First-principles data

rhombohedral Ba2TiSnS6 [R-3] by MS2 (remark: doubtful: it includes the strain energy of another functional's geometry) → energy of mixing from BaSnS3 and BaTiS3 in the R-3c structure 24.93 meV/atom